[DFT (LDA)] HfZr3Co4Ni4In4 [P-43m]: magnetic moment = 0.13 μB/atom
[DFT-PBEsol] LaCrF6 (001) [Fm-3m], 8.4 Å thin film: magnetic moment = 0.38 μB/atom
[DFT-PBEsol] MnFeS3 (010) [P21/m], 4.8 Å thin film (remark: doubtful): magnetic moment = 0.08 μB/atom
[PBEsol+SOC] Cu2MoBr6 [R-3]: magnetic moment = 0.22 μB/atom
[DFT-PBEsol] Fe2PtCoNi5 [Cm]: magnetic moment = 1.18 μB/atom
[DFT (r2SCAN)] Fe6Ga [R-3m]: magnetic moment = 2.17 μB/atom
[DFT-PBEsol] Ti2TaMoCo12 [Fmm2]: magnetic moment = 0.47 μB/atom
[BEEF-vdW] CoNiZn2 [Fm-3m], (110) surface, 4.0 Å film: magnetic moment = 0.27 μB/atom
[DFT-PBEsol] TiAu2Cu [P4/mmm]: magnetic moment = 0.15 μB/atom
[hybrid DFT (HSE06)] CaNi2F6 [C2/m]: magnetic moment = 0.44 μB/atom
[hybrid DFT (HSE06)] Rb2PuCl6 (10-10) [P-3m1], 6.3 Å thin film: magnetic moment = 0.44 μB/atom
[SCAN+rVV10] DyAgSn (10-10) [P63mc], 4.1 Å thin film: magnetic moment = 1.63 μB/atom
[PBEsol+SOC] AuCu3-type TmPt3 (111), 4.7 Å thin film: magnetic moment = 0.38 μB/atom
[DFT (r2SCAN)] Mn2Rh3Ge (010) [Cmmm], 6.4 Å thin film: magnetic moment = 1.58 μB/atom
[hybrid DFT (HSE06)] GdCuCd [P-62m], (10-10) surface, 6.4 Å film: magnetic moment = 2.73 μB/atom
[DFT-PBEsol] Rb2LiCrI6, (10-10) slab, around 14 Å in thickness, indices relative to the ordered structure's axes, outermost I exchanged for Cl: magnetic moment = 0.30 μB/atom
[hybrid DFT (HSE06)] Fe4CoPt2Ni (110) [P4mm], 7.5 Å thin film: magnetic moment = 2.06 μB/atom
[DFT-PBEsol] MgZnV2O6 [Amm2]: magnetic moment = 0.20 μB/atom
[HISS] Zr2Fe8SiGe3 [Amm2] (remark: doubtful: the cell isn't fully relaxed): magnetic moment = 1.67 μB/atom
[hybrid DFT (HSE06)] Co4Ni (001) [Immm], 18.3 Å thin film: magnetic moment = 1.69 μB/atom
[DFT-PBEsol] Cs2TlMnCl6, (110) film, about 8 Å thick (on the ordered crystal's own axes), with I for the outermost Cl: magnetic moment = 0.40 μB/atom
[DFT (LDA)] FePd2Cu, (100) film, about 8 Å thick ({110} on the underlying tetragonal axes), with Zn for the outermost Cu: magnetic moment = 0.91 μB/atom
[DFT-PBEsol] Fe4Co3 (100) [I4/mmm], 7.0 Å thin film: magnetic moment = 2.33 μB/atom
[PBEsol+U] CrBr2 (001) [P42/mnm], 9.4 Å thin film: magnetic moment = 1.33 μB/atom
[DFT-PBEsol] IrPtCo6Si4 [Pm]: magnetic moment = 0.19 μB/atom
[PBEsol+SOC] FeCo3Ga2 [P4/mmm]: magnetic moment = 0.86 μB/atom
[DFT-PBEsol] Zr2VSe6 [R-3]: magnetic moment = 0.13 μB/atom
[vdW-DF-cx] Fe3Ga2 (11-20) [R-3m], 8.1 Å thin film: magnetic moment = 1.33 μB/atom
[LDA+U] AmCl3 [P63/m]: magnetic moment = 1.50 μB/atom
[GAM] CoPdNi3 [Cm]: magnetic moment = 0.83 μB/atom
[DFT-PBEsol] FeAl6Si2 (10-10) [P-62m], 5.8 Å thin film: magnetic moment = 0.06 μB/atom
[DFT-PBEsol] Fe2Co2Ni3Au5 [Cm]: magnetic moment = 0.91 μB/atom